Calculated properties

hydrogen interstitial close to the amorphous HfO2/amorphous SiO2 interface (on the a-HfO2 side, 1.8 Å from interface 1, bonds: 1 O at charge +1, 2 Hf at charge -1) was studied in TASK (remark: one site in one model; a metastable level in HSE06; the H stays a proton, with its electrons on the stack's own atoms; not converged with the cell's size; its depth differs with its charge; the same calculation in HSE06 missed its lab check), where its ε(+1/0) − E_VBM, a-HfO2 equals 4.56 eV.
O vacancy with 2 added H atoms near the amorphous HfO2/amorphous Al2O3 interface (at a depth of 0.1 Å in amorphous Al2O3 from interface 1) was studied in r²SCAN (remark: one site in one model; a metastable level in HSE06; includes a wider rearrangement of the stack; the same calculation in HSE06 missed its lab check), where its ε(+1/0) − E_VBM, a-HfO2 equals 1.37 eV.